crystal & symmetry & system & functional & result & experiment \\
\hline
hcp Ni & - & under +4.5% shear between [1-100] and [11-20] & LDA (VWN) & magnetization M 0.61 μB per atom & unstrained Ni (fcc, Fm-3m): saturation moment per atom = 0.6 μB \\
SrCa2NP & P4/mmm, no. 123 & - & HSE12 & calculated smallest valence-to-conduction band gap at the same k-point 1.455 eV & - \\